DFT results

SevenNet-0 (machine-learned potential) run on GeLa₂OSnY₂ (Cmcm) finished: transverse speed of sound in a polycrystal = 1.705 km/s, elastic Debye temperature = 193.3 K
Stillinger-Weber (force field) run on ZnCdHg6S4Te2Se2 (Cm) finished: transverse speed of sound in a polycrystal = 1.718 km/s, elastic Debye temperature = 191.1 K
Stillinger-Weber (force field) run on Cd₆S₉SeTe₂Zn₆ (P31m) finished: transverse speed of sound in a polycrystal = 2.749 km/s, elastic Debye temperature = 317.0 K
PET-MAD-S 1.6 (machine-learned potential) run on AlGaSSe₂ (Cc) finished: transverse speed of sound in a polycrystal = 2.374 km/s, elastic Debye temperature = 270.1 K
DFT-PBEsol run on GeMnSc (P4/nmm) finished: transverse speed of sound in a polycrystal = 3.320 km/s, elastic Debye temperature = 435.8 K
PET-OMAD-S (machine-learned potential) run on Au₂Ta₅W (P4̄m2) finished: transverse speed of sound in a polycrystal = 1.821 km/s, elastic Debye temperature = 237.4 K
PET-MAD-S 1.6 (machine-learned potential) run on Hg₄Mg₂SSe₅ (P1) finished: transverse speed of sound in a polycrystal = 1.500 km/s, elastic Debye temperature = 165.8 K
MACE-MPA-0 (machine-learned potential) run on Cd₂HgTe₆Zn₃ (P31m) finished: transverse speed of sound in a polycrystal = 1.646 km/s, elastic Debye temperature = 170.8 K